| Compound | Case | Functional | Remark | Computed slab band gap before the recoil [eV] |
|---|---|---|---|---|
| Si$_{0.5}$Ge$_{0.5}$(100)-(2×1):H, one H per dimer atom, with an added O areal density of 13.1 nm⁻² | recoil ejection of SiO2(OH)2 from the surface, kick along the outward normal to the group SiO2(OH)2 as a whole with ligands that it shared with its neighbours, which has 1 O-Ge and 1 O-Si bonds to the surface and whose Si lies 1.80 Å below the highest atom, 1.22 nm² cell at 0 K | r2SCAN | on a coarse k-mesh that may miss the band edges | 1.45 |